DFT results

* 4H-SiC, B_Si-F_i pair, 4H, q = 0, Si site (4 × C at 1.89–1.90 Å): r²SCAN (remark: such values missed their lab check) initial-state C 1s core-level shift ΔEB with respect to the perfect crystal for the atom at 1.8 Å from the defect centre -0.31 eV, initial-state C 1s core-level shift ΔEB with respect to the perfect crystal for the atom at 1.9 Å from the defect centre -0.17 eV, initial-state C 1s core-level shift ΔEB with respect to the perfect crystal for the atom at 2.0 Å from the defect centre -0.04 eV, initial-state C 1s core-level shift ΔEB with respect to the perfect crystal for the atom at 2.2 Å from the defect centre 1.86 eV, initial-state Si 2p core-level shift ΔEB with respect to the perfect crystal for the atom at 2.8 Å from the defect centre 0.01 eV, initial-state Si 2p core-level shift ΔEB with respect to the perfect crystal for the atom at 2.9 Å from the defect centre 0.00 eV